ZnSe, H interstitial migration, -1 charge state | RPA+ on HSE06's orbitals (remark: this method missed its lab check) | E_mig for diffusion in three dimensions: 1.08 eV